Computed values

Ni2Co2SeS7 [No. 6] by r2SCAN+DMFT at 600 K with a fixed double counting → magnetic ions' share of the states at the poorer edge of the gap by DMFT, taken as 0 if there is no gap or a wide band sets it 0.00 %
V5Te4 [No. 12] by r2SCAN+rVV10 → density 6.57 g/cm³, energy above competing phases 9 meV/atom, cohesive energy 4.41 eV/atom, states at Fermi level 0.03 per eV per atom
BaAl2Sb2O7 [No. 155] by r²SCAN → magnetic moment 0.00 μB per atom
Sn2AsBr [No. 166], no spin by r2SCAN+rVV10 → volume 28.3 Å³ per atom
La2Mo2Te5 [No. 11] by r2SCAN+rVV10 → density 6.50 g/cm³, energy above competing phases 49 meV/atom, cohesive energy 4.78 eV/atom, states at Fermi level 0.19 per eV per atom
Cr2GeTe3 [No. 11] by r2SCAN+rVV10 (remark: the magnetic order is undecided) → largest atomic moment 3.52 μB, magnetisation 0.50 T, size of the spin polarisation at Fermi level 79 %
V5Ge3 [No. 123] by r²SCAN (remark: the magnetic order is undecided) → largest atomic moment 1.39 μB, magnetisation 0.07 T, size of the spin polarisation at Fermi level 27 %, lead of parallel spins over the best other order -23 meV per magnetic atom
CuRuO5 [No. 14] by r2SCAN+rVV10 → computed least direct gap 0.11 eV
Ni2VAl [No. 225], double counting: fixed, kelvin: 600 by PBEsol+DMFT at 600 K with a fixed double counting → magnetic ions' share of the states at the poorer edge of the gap by DMFT, taken as 0 if there is no gap or a wide band sets it 0.00 %
Al4BC [No. 156] by r²SCAN → volume 13.6 Å³ per atom
thallium orthosilicate [No. 198] by HSE06 → computed least direct gap 3.32 eV, computed band gap with spin-orbit coupling 3.15 eV
La2AlCr2N5 [P-1] by r²SCAN → largest atomic moment 2.29 μB, magnetisation 0.00 T
Co2RuSb4 [No. 7] by r2SCAN+rVV10 → volume 19.1 Å³ per atom
SrZnSn5 [No. 160] by r²SCAN → volume 32.2 Å³ per atom
GdAlO2 [No. 166] by r²SCAN → volume 16.0 Å³ per atom
Bi2Mg10Te7 (10-1) [No. 4] by r2SCAN+rVV10 → surface energy 0.40 J/m²
Mg2ZnO3 [No. 160] by AFQMC on cohesion (against r2SCAN) → correction by AFQMC to the cohesive energy -0.06 eV per atom
ZnTaN2 [No. 156] by r²SCAN → formation energy -0.83 eV per atom
HfWO4 [Pmc21] by r2SCAN+U → formation energy -2.83 eV per atom
Ni3Pd4 (001) [No. 139] by r²SCAN → surface energy 1.61 J/m²
MoRe7Fe4 [No. 160] by r²SCAN → formation energy 0.17 eV per atom
Y2Ge3N4 [No. 14] by r²SCAN → volume 15.3 Å³ per atom
ZnV3O7 [No. 62] by r2SCAN+U → density 4.09 g/cm³, energy above competing phases 40 meV/atom
Fe3ScO6 [No. 148] by HSE06 → computed least direct gap 3.50 eV, density 4.91 g/cm³, energy above competing phases 30 meV/atom